First-principles data

Within r2SCAN ΔSCF on r2SCAN+rVV10 geometries, a Si atom (in C3H9O3Si; bonded to O and 2 C, and to O of the surface) of the adsorbed product of the step O-SiMe3* + O3 → O-SiMe2(OOOMe)* (earlier: SiMe3(NMe2) binds at O-H and loses NMe2 as HNMe2) on (101) surface of α-cristobalite SiO2 with a single-silanol density of 4.9 nm⁻² (surface coverage 0.61 nm⁻²) (remark: not checked against measurements; the product may have lower forms) is found to have a Si 2p3/2 core-electron binding energy shift (ΔCEBE) from Si attached to N and 3 C in an isolated Me3SiNMe2 molecule of 1.64 eV, an initial-state part of the Si 2p3/2 shift (relative to Si bonded to N and 3 C in gaseous SiMe3(NMe2)) of 2.02 eV and a final-state (screening) part of the Si 2p3/2 shift (relative to Si bonded to N and 3 C in gaseous SiMe3(NMe2)) of -0.38 eV.